Simulation summary

1. Ta2NbC3 in P-3m1: DFT-PBEsol a 3.142 Å, lattice constant c 7.705 Å, crystal density 12.37 g/cm^3, nearest-neighbor distance averaged over all atoms 2.217 Å, minimum atomic pair distance r_min 2.211 Å
2. SnSiGe2 in Pmm2, No. 25: DFT-r2SCAN a 4.125 Å, b-axis lattice constant 4.137 Å, lattice constant c 17.54 Å